First-principles data

When PdTaF₆ [#225] is calculated with PET-MAD-S 1.6 (machine-learned potential), the elastic constant C11 is 13.41 GPa, the elastic constant C12 is 32.66 GPa and the elastic constant C44 is -2.92 GPa.